Computed values

PdZrSb (Pnma), geometry optimized at the r²SCAN level, axis convention b < a < c by r2SCAN with spin–orbit coupling -> ballistic conductance per unit area across the (001) plane 0.252 ×10¹⁵ S/m², ballistic conductance per unit area across the (100) plane 0.303 ×10¹⁵ S/m², ballistic conductance per unit area across the (010) plane 0.222 ×10¹⁵ S/m², ballistic conductance per unit area across the (110) plane 0.247 ×10¹⁵ S/m², ballistic conductance per unit area across the (101) plane 0.306 ×10¹⁵ S/m², ballistic conductance per unit area across the (011) plane 0.229 ×10¹⁵ S/m²
Cu4MgY (F-43m) by r2SCAN with spin–orbit coupling (remark: not checked against measurements) -> ballistic conductance per unit area across the (001) plane 0.528 ×10¹⁵ S/m², ballistic conductance per unit area across the (110) plane 0.585 ×10¹⁵ S/m², ballistic conductance per unit area across the (111) plane 0.585 ×10¹⁵ S/m², average Sharvin conductance per unit area over all plane orientations 0.569 ×10¹⁵ S/m²
PtTaTe5 (Cmcm), relaxed using the r2SCAN functional, a the shortest axis and c the longest by GGA-PBEsol (remark: without dispersion, so weakly bound layers or chains may lie too far apart) -> ballistic conductance per unit area across the (111) plane 0.242 ×10¹⁵ S/m²
B2 RhMg, at the r2SCAN equilibrium geometry by GGA-PBEsol -> ballistic conductance per unit area across the (001) plane 0.967 ×10¹⁵ S/m², ballistic conductance per unit area across the (110) plane 0.977 ×10¹⁵ S/m², ballistic conductance per unit area across the (111) plane 1.01 ×10¹⁵ S/m²
B2 AlSc (Pm-3m) by r2SCAN with spin–orbit coupling (remark: not checked against measurements) -> ballistic conductance per unit area across the (001) plane 0.378 ×10¹⁵ S/m², ballistic conductance per unit area across the (110) plane 0.385 ×10¹⁵ S/m², ballistic conductance per unit area across the (111) plane 0.379 ×10¹⁵ S/m², average Sharvin conductance per unit area over all plane orientations 0.382 ×10¹⁵ S/m²
TiP2 (Pnma), r2SCAN structure, axes b < a < c by GGA-PBEsol -> ballistic conductance per unit area across the (001) plane 0.142 ×10¹⁵ S/m², ballistic conductance per unit area across the (100) plane 0.231 ×10¹⁵ S/m², ballistic conductance per unit area across the (010) plane 0.225 ×10¹⁵ S/m², ballistic conductance per unit area across the (110) plane 0.234 ×10¹⁵ S/m², ballistic conductance per unit area across the (101) plane 0.211 ×10¹⁵ S/m², ballistic conductance per unit area across the (011) plane 0.216 ×10¹⁵ S/m²
cubic Laves phase LaAl2 (Fd-3m), at the r2SCAN equilibrium geometry by LAK -> ballistic conductance per unit area across the (001) plane 0.447 ×10¹⁵ S/m², ballistic conductance per unit area across the (110) plane 0.442 ×10¹⁵ S/m², ballistic conductance per unit area across the (111) plane 0.447 ×10¹⁵ S/m²
Cd2Au4Ca (I4/mmm), at the r2SCAN equilibrium geometry by LAK -> ballistic conductance per unit area across the (001) plane 0.445 ×10¹⁵ S/m², ballistic conductance per unit area across the (100) plane 0.485 ×10¹⁵ S/m², ballistic conductance per unit area across the (110) plane 0.473 ×10¹⁵ S/m², ballistic conductance per unit area across the (101) plane 0.457 ×10¹⁵ S/m², ballistic conductance per unit area across the (111) plane 0.464 ×10¹⁵ S/m²
Rh3Nb (Pm-3m), at the r2SCAN equilibrium geometry by LAK -> ballistic conductance per unit area across the (001) plane 0.805 ×10¹⁵ S/m², ballistic conductance per unit area across the (110) plane 0.772 ×10¹⁵ S/m², ballistic conductance per unit area across the (111) plane 0.781 ×10¹⁵ S/m²
InCa2 (Pnma), geometry optimized at the r²SCAN level, axis convention b < a < c by r²SCAN -> ballistic conductance per unit area across the (111) plane 0.197 ×10¹⁵ S/m²
B2 CdSc, at the r2SCAN equilibrium geometry by HSE -> ballistic conductance per unit area across the (001) plane 0.543 ×10¹⁵ S/m², ballistic conductance per unit area across the (110) plane 0.635 ×10¹⁵ S/m², ballistic conductance per unit area across the (111) plane 0.670 ×10¹⁵ S/m²
LuRu (Pm-3m), r2SCAN structure by LAK -> ballistic conductance per unit area across the (001) plane 0.942 ×10¹⁵ S/m², ballistic conductance per unit area across the (110) plane 1.05 ×10¹⁵ S/m², ballistic conductance per unit area across the (111) plane 1.07 ×10¹⁵ S/m²